We ran PBE0@PBE on inverse spinel Ga2MgO4 (space group Imma) and found that its computed smallest direct gap is 5.163 eV.

When a 2D form of W3Se5S (biaxially strained in plane by +0.5%) is calculated with WC, the computed smallest direct gap is 1.675 eV.